diamond cubic Si (space group Fd-3m), interstitial Nb, charge 0, spin 1/2, about C3v symmetry, nucleus: Si with 4 Si at 2.35 to 2.36 Å, 6.09 Å from the atom with the most spin, mean of 6 alike
functional: PBEsol on HSE06 geometries
remark: sensitive to the k-mesh
Voronoi spin population of the atom: 0.006 electrons